Simulation summary

| Crystal | Space group | Case | Method | Remark | Result |
|---|---|---|---|---|---|
| hexagonal MgScCu₂ | P6₃/mmc | - | DFT-PBEsol | - | density of states within about 0.2 eV of the Fermi energy 0.724 states/eV per atom |
| cubic AuBiAs (001) | P2₁3 | 9.8 Å slab | BLYP | - | density of states within about 0.2 eV of the Fermi energy 0.333 states/eV per atom |
| Ti₃Ni | - | (001) film, approximately 8 Å thick | DFT-PBEsol | - | density of states within about 0.2 eV of the Fermi energy 1.479 states/eV per atom |
| TaRuSi | Pnma | (010) surface, 7.7 Å film | r2SCAN+SOC | - | density of states within about 0.2 eV of the Fermi energy 0.797 states/eV per atom |
| hexagonal Co₄PtNi | P6/mmm | - | HSE12s | doubtful: the cells may be in different spin or electronic states, so their differences needn't come from the stated change | density of states within about 0.2 eV of the Fermi energy 0.326 states/eV per atom; spin polarization near the Fermi level -33.95 %; maximum site-projected spin moment 2.317 μ_B |
| tetragonal V₇Sn | I4/mmm | - | HSE12s | - | density of states within about 0.2 eV of the Fermi energy 0.841 states/eV per atom |
| Y5RuAg4 | P4/mmm | - | hybrid DFT (HSE06) | - | density of states within about 0.2 eV of the Fermi energy 0.498 states/eV per atom |
| monoclinic In₆GaBi₂ | C2/m | - | DFT-PBEsol | - | density of states within about 0.2 eV of the Fermi energy 0.418 states/eV per atom |
| TiSiSb | - | (100) film, film thickness ~9 Å, plane indexed on the ordered lattice, Hf replacing the outermost Ti atoms | DFT (r2SCAN) | - | density of states within about 0.2 eV of the Fermi energy 0.619 states/eV per atom |
| trigonal PdNiIn₃ (112̄0) | P3̄m1 | 8.9 Å slab | HSE12s | - | density of states within about 0.2 eV of the Fermi energy 0.348 states/eV per atom |
| monoclinic CuAu₂Te₄ | C2/m | - | BEEF-vdW | - | density of states within about 0.2 eV of the Fermi energy 0.467 states/eV per atom |
| Sr₄In₂Ga | - | (10-11) film, film thickness ~14 Å, plane indexed on the ordered lattice, Ba replacing the outermost Sr atoms | DFT (r2SCAN) | - | density of states within about 0.2 eV of the Fermi energy 0.964 states/eV per atom |
| tetragonal Ag₃Te₂ (001) | P4̄2₁m | 10.2 Å slab | DFT (r2SCAN) | - | density of states within about 0.2 eV of the Fermi energy 0.622 states/eV per atom |
| WCu₄Al₃ | - | (110) film, approx. thickness 8 Å, Ta instead of the outermost Al | hybrid DFT (HSE06) | - | density of states within about 0.2 eV of the Fermi energy 0.353 states/eV per atom |
| orthorhombic RhPtGe₂ | Pmn2₁ | - | hybrid DFT (HSE06) | - | density of states within about 0.2 eV of the Fermi energy 0.116 states/eV per atom |
| TaW3N4 | P-6m2 | (11-20) surface, 5.7 Å film | DFT (r2SCAN) | - | density of states within about 0.2 eV of the Fermi energy 0.457 states/eV per atom |
| trigonal VMoC (112̄0) | P3m1 | 5.9 Å slab | optB88-vdW | - | density of states within about 0.2 eV of the Fermi energy 0.977 states/eV per atom |
| cubic Nb₄InTe₄Se₄ (001) | F4̄3m | 5.5 Å slab | DFT-PBEsol | - | density of states within about 0.2 eV of the Fermi energy 0.812 states/eV per atom |
| orthorhombic LaRhSn₂ (001) | Cmcm | 9.2 Å slab | DFT-PBEsol | - | density of states within about 0.2 eV of the Fermi energy 0.715 states/eV per atom |
| tetragonal TiNi₃Zn₂ (110) | P4/mmm | 3.8 Å slab | GAM | - | density of states within about 0.2 eV of the Fermi energy 0.811 states/eV per atom |
| cubic Mg₃Gd | Fm3̄m | - | TASK | not the ground state | density of states within about 0.2 eV of the Fermi energy 0.336 states/eV per atom; ⟨vF⟩ 6.643 10⁵ m/s; spin polarization near the Fermi level 26.87 %; maximum site-projected spin moment 6.981 μ_B |
| Ca3Zn | Pnma | (100) surface, 3.9 Å film | DFT-PBEsol | - | density of states within about 0.2 eV of the Fermi energy 0.915 states/eV per atom |
| tetragonal Hf₃Mn₂Ir (101) | P4/mmm | 12.0 Å slab | GAM | - | density of states within about 0.2 eV of the Fermi energy 0.619 states/eV per atom; spin polarization near the Fermi level -27.17 %; maximum site-projected spin moment 4.087 μ_B |
| cubic ScZrRuIr (110) | F4̄3m | 6.8 Å slab | DFT-PBEsol | doubtful | density of states within about 0.2 eV of the Fermi energy 0.783 states/eV per atom |